Task: estimate the PET-OMat-S (machine-learned potential) result for Ta2NbRu9 (space group Cmmm).
Answer: G_VRH 115.0 GPa, modulus of elasticity (Hill average) 299.9 GPa and ν (Hill average) 0.304

Task: estimate the PET-OMat-S (machine-learned potential) result for Ti4Ni4PtGeSi2 (space group Pm).
Answer: G_VRH 68.23 GPa, modulus of elasticity (Hill average) 180.1 GPa, ω_max(Γ) of the simulation cell 412.7 cm-1, excess enthalpy over a mechanical mixture of P21/m Ti2Ni2GeSi and P21/m Ti2Ni2PtSi 10.12 meV atom⁻¹, ν (Hill average) 0.320 and polycrystalline P-wave velocity 5.862 km s⁻¹

Q: What does LDA give for Si2CSn (space group I-42d)?
A: The G_VRH is 81.12 GPa, the modulus of elasticity (Hill average) is 198.8 GPa, the C11 is 210.4 GPa, the C12 is 65.34 GPa, the C13 is 89.26 GPa and the C33 is 178.4 GPa.

Q: What does EAM (force field) give for FeCoPt2 (space group Cmmm)?
A: The G_VRH is 61.41 GPa, the modulus of elasticity (Hill average) is 168.8 GPa and the ν (Hill average) is 0.374.

Q: What does PET-OMat-S (machine-learned potential) give for TiNbN2 (space group Pmm2)?
A: The G_VRH is 189.8 GPa, the modulus of elasticity (Hill average) is 462.9 GPa and the ν (Hill average) is 0.220.

Task: estimate the CHGNet 0.3.0 (machine-learned potential) result for CoNiZr2O6 (space group R3).
Answer: G_VRH 36.52 GPa, modulus of elasticity (Hill average) 98.77 GPa, C11 185.1 GPa, C12 111.7 GPa, C13 73.95 GPa and C33 138.9 GPa

Q: What does MACE-MPA-0 (machine-learned potential) give for Ni3In2Bi2 (space group C2/m)?
A: The G_VRH is 26.60 GPa and the modulus of elasticity (Hill average) is 69.85 GPa.

Task: estimate the rigid-ion Morse (force field) result for Mn2ZrSnO6 (space group R3) (remark: not the ground state).
Answer: G_VRH 90.91 GPa, modulus of elasticity (Hill average) 231.7 GPa, ω_max(Γ) of the simulation cell 837.3 cm-1, excess enthalpy over a mechanical mixture of R3c MnZrO3 and R3c MnSnO3 0.695 meV atom⁻¹, ν (Hill average) 0.274 and polycrystalline P-wave velocity 7.154 km s⁻¹

Task: estimate the PET-MAD-S 1.6 (machine-learned potential) result for Zr4Ti2NbMoSi8 (space group Cm).
Answer: G_VRH 96.74 GPa, modulus of elasticity (Hill average) 239.3 GPa, ω_max(Γ) of the simulation cell 464.4 cm-1 and excess enthalpy over a mechanical mixture of Pm Zr2TiMoSi4 and Pm Zr2TiNbSi4 -2.166 meV atom⁻¹

Q: What does r2SCAN+D4 give for Ga2AsN (space group P-4m2)?
A: The G_VRH is 63.80 GPa, the modulus of elasticity (Hill average) is 161.6 GPa, the excess enthalpy over a mechanical mixture of F-43m GaAs and F-43m GaN is 342.8 meV atom⁻¹, the ν (Hill average) is 0.266, the polycrystalline P-wave velocity is 5.869 km s⁻¹ and the polycrystalline shear wave velocity is 3.312 km s⁻¹.

Q: What does SevenNet-0 (machine-learned potential) give for Li2Au3Sn (space group C2/m)?
A: The G_VRH is 10.94 GPa and the modulus of elasticity (Hill average) is 30.86 GPa.

Task: estimate the PET-OMAD-S (machine-learned potential) result for Be9Mg2Ga (space group P-62m).
Answer: G_VRH 52.84 GPa, modulus of elasticity (Hill average) 132.2 GPa and ω_max(Γ) of the simulation cell 651.7 cm-1

Task: estimate the PET-OMat-S (machine-learned potential) result for FeCoNi (space group P3m1).
Answer: G_VRH 63.78 GPa, modulus of elasticity (Hill average) 171.8 GPa, C11 334.9 GPa, C12 146.7 GPa, C13 84.88 GPa and C33 378.8 GPa
Measurements on FeCoNi (Fm-3m) find a shear modulus of 60 GPa (polycrystal). Measurements on FeCoNi (fcc, Fm-3m) find a Young's modulus of 162.3 GPa (tensile test).

Q: What does PET-OMat-S (machine-learned potential) give for MgHg3ZnTe5 (space group Imm2)?
A: The G_VRH is 14.44 GPa, the modulus of elasticity (Hill average) is 38.02 GPa, the ν (Hill average) is 0.316, the polycrystalline P-wave velocity is 2.913 km s⁻¹, the polycrystalline shear wave velocity is 1.510 km s⁻¹ and the Debye temperature ΘD from the average sound velocity is 154.0 K.

Q: What does PET-MAD-S 1.6 (machine-learned potential) give for Y2Sc2InN5 (space group R3m)?
A: The G_VRH is 115.5 GPa, the modulus of elasticity (Hill average) is 282.0 GPa, the C11 is 335.1 GPa, the C12 is 90.42 GPa, the C13 is 78.25 GPa and the C33 is 354.6 GPa.

Q: What does PET-MAD-S 1.6 (machine-learned potential) give for Ag2Cu2Al (space group R3m)?
A: The G_VRH is 36.45 GPa, the modulus of elasticity (Hill average) is 98.12 GPa, the C11 is 167.6 GPa, the C12 is 82.88 GPa, the C13 is 68.20 GPa and the C33 is 182.4 GPa.

Q: What does PET-OMAD-S (machine-learned potential) give for Ag4AlIn3 (space group P-6m2)?
A: The G_VRH is 19.61 GPa, the modulus of elasticity (Hill average) is 54.02 GPa, the C11 is 85.44 GPa, the C12 is 62.45 GPa, the C13 is 58.55 GPa and the C33 is 149.8 GPa.

Task: estimate the MACE-MPA-0 (machine-learned potential) result for HfZrSiGeO8 (space group Pm).
Answer: G_VRH 54.61 GPa, modulus of elasticity (Hill average) 142.4 GPa, ω_max(Γ) of the simulation cell 883.8 cm-1, excess enthalpy over a mechanical mixture of Pm HfZrSi2O8 and Pm HfZrGe2O8 12.66 meV atom⁻¹, ν (Hill average) 0.304 and polycrystalline P-wave velocity 5.656 km s⁻¹

Task: estimate the PET-MAD-S 1.6 (machine-learned potential) result for Mg8Si3Ge (space group Pm-3m).
Answer: G_VRH 48.64 GPa, modulus of elasticity (Hill average) 114.8 GPa, ω_max(Γ) of the simulation cell 341.5 cm-1, excess enthalpy over a mechanical mixture of Fm-3m Mg2Ge and Fm-3m Mg2Si -0.268 meV atom⁻¹, ν (Hill average) 0.180 and polycrystalline P-wave velocity 7.373 km s⁻¹

Q: What does MACE-MPA-0+D3(BJ) (machine-learned potential) give for In4Te2SeS (space group Pm)?
A: The G_VRH is 11.14 GPa, the modulus of elasticity (Hill average) is 28.13 GPa and the ν (Hill average) is 0.263.

Q: What does PBEsol give for scandium aluminate (space group R3c)?
A: The G_VRH is 103.3 GPa, the modulus of elasticity (Hill average) is 262.3 GPa, the C11 is 382.5 GPa and the C12 is 177.4 GPa.
As measured, ScAlO3 (perovskite, Pnma) has a shear modulus of 140 GPa (isotropic aggregate value).

Q: What does MACE-MPA-0 (machine-learned potential) give for Ge2Si2N4SO (space group Cm)?
A: The G_VRH is 75.21 GPa, the modulus of elasticity (Hill average) is 187.0 GPa, the ω_max(Γ) of the simulation cell is 927.5 cm-1, the excess enthalpy over a mechanical mixture of Cm GeSiN2O and Cm GeSiN2S is -39.40 meV atom⁻¹, the ν (Hill average) is 0.243 and the polycrystalline P-wave velocity is 7.703 km s⁻¹.

Task: estimate the PET-OMat-S (machine-learned potential) result for AlInGa4P3As3 (space group P1).
Answer: G_VRH 38.55 GPa, modulus of elasticity (Hill average) 96.42 GPa, ω_max(Γ) of the simulation cell 380.9 cm-1, excess enthalpy over a mechanical mixture of P1 In2Ga4P3As3 and P1 Al2Ga4P3As3 9.642 meV atom⁻¹, ν (Hill average) 0.251 and theoretical Vickers hardness (Hv, empirical model) 5.821 GPa

Task: estimate the PET-OMAD-S (machine-learned potential) result for Ta2NbWO8 (space group P-1).
Answer: G_VRH 107.0 GPa, modulus of elasticity (Hill average) 282.6 GPa and ω_max(Γ) of the simulation cell 717.4 cm-1